Q: What does DFT (PBEsol) give for Al2Ga2P3As [#6] (at a pressure of 2 GPa)?
A: The volume is 20 Å³ per atom.